First-principles data

When a (001) surface slab of YS (about 11 Å thick, with Mn for the outermost Y) is calculated with HSE12s, the magnetic moment is 1.18 μB/atom.
When the MnPt4Ni5(110) surface (P4/m) (8.4 Å film) is calculated with DFT-HSE06, the magnetic moment is 1.12 μB/atom.
When Fe5Ge (P-3m1) is calculated with DFT-PBEsol, the magnetic moment is 1.64 μB/atom.
We ran DFT-PBEsol on the FePt8(100) surface (I4/mmm) (8.3 Å film) and found that its magnetic moment is 0.54 μB/atom.
When the PdNi7(11-20) surface (R-3m) (6.3 Å film) is calculated with optPBE-vdW, the magnetic moment is 0.63 μB/atom.
When the (11-20) surface of SrNi2F6 (P-31m) (7.8 Å film) is calculated with r²SCAN+rVV10, the magnetic moment is 0.44 μB/atom.
We ran LDA (VWN) on a 2D sheet of 1T-VBr2 (2 layers) (remark: not the ground state) and found that its magnetic moment is 1.00 μB/atom.
When a (10-10) surface slab of Sc2Co3Al (about 9 Å thick (on the ordered crystal's own axes), with Fe for the outermost Co) is calculated with DFT (LDA), the magnetic moment is 0.26 μB/atom.
We ran DFT-PBEsol on PuCl3 (P63/m) and found that its magnetic moment is 1.25 μB/atom.
When the TiCrAlC(11-20) surface (P-6m2) (7.3 Å film) is calculated with DFT-PBEsol, the magnetic moment is 0.13 μB/atom.
When CoNiAl2 (P4/mmm) is calculated with DFT-HSE06, the magnetic moment is 0.30 μB/atom.
We ran DFT (LDA) on the U2Co2In(100) surface (P4/mbm) (7.3 Å film) and found that its magnetic moment is 0.50 μB/atom.
When the Ni3Fe(110) surface (P4/mmm) (7.0 Å film) is calculated with BEEF-vdW, the magnetic moment is 1.17 μB/atom.
We ran DFT-PBEsol on MnSe2O5 (C2/c) and found that its magnetic moment is 0.62 μB/atom.
We ran WC on a (100) surface slab of Pt3Ni (about 8 Å thick, with V for the outermost Ni) and found that its magnetic moment is 0.00 μB/atom.
When Co3PdNi2 (P4/mmm) is calculated with HISS, the magnetic moment is 1.29 μB/atom.
We ran WC on the (010) surface of W2MoVO8 (Cmmm) (3.4 Å film) (remark: doubtful) and found that its magnetic moment is 0.46 μB/atom.
We ran DFT-PBEsol on the Mn2Fe3Al4(10-10) surface (P-3m1) (7.1 Å film) and found that its magnetic moment is 1.09 μB/atom.
When the (0001) surface of Fe6ZrGe4 (R-3m) (19.7 Å film) is calculated with DFT-r2SCAN (remark: not the ground state), the magnetic moment is 1.49 μB/atom.
We ran DFT-PBEsol on Mn2PdNi3 (P2/m) (remark: doubtful: it relaxed to a cell whose proportions differ from the given one's by over 8%) and found that its magnetic moment is 1.42 μB/atom.
We ran DFT-PBEsol on a (100) surface slab of HfMn2P2 (about 8 Å thick (on the ordered crystal's own axes), with Cr for the outermost Mn) and found that its magnetic moment is 0.37 μB/atom.
When a (110) film of VCoAs (about 8 Å thick (on the ordered crystal's own axes)) is calculated with DFT-PBEsol, the magnetic moment is 0.00 μB/atom.
When Fe2IrRh3Pt3 (Cm) is calculated with TM (remark: not the ground state), the magnetic moment is 0.77 μB/atom.
When a (110) surface slab of Fe2CuAl3 (about 8 Å thick) is calculated with DFT-HSE06, the magnetic moment is 0.81 μB/atom.